Simulation summary

Formula; Symmetry; Case; Theory; Remark; Result
monoclinic HfO2; P21/c; interstitial Hf, in its lowest form at each charge; HSE06; not checked against measurements; "trace of the relaxation volume tensor for q = +2, EF at the VBM 15.4 Å3; Ω_rel for q = +2 with EF at the conduction-band minimum 15.5 Å3; linear strain dependence of the formation energy under in-plane biaxial tension on (001), defect charge +2, Fermi level pinned at the valence band edge -161 meV/%; dE^f/dε under [100] uniaxial tension, charge state +2, EF = EV -10 meV/%"
MgO; Fm-3m; F on O's site next to N on O's site, in its lowest form at each charge; HSE06; not checked against measurements; "trace of the relaxation volume tensor for q = +1, EF at the VBM 5.1 Å3; Ω_rel for q = +1 with EF at the conduction-band minimum 15.4 Å3"